DFT results

HSE06 run on FrAgSnCl2F4 in C2, no. 5, (001) in-plane biaxial strain of -0.8% (remark: doubtful) finished: hole mass (harmonic mean over directions) = 5.588 m_e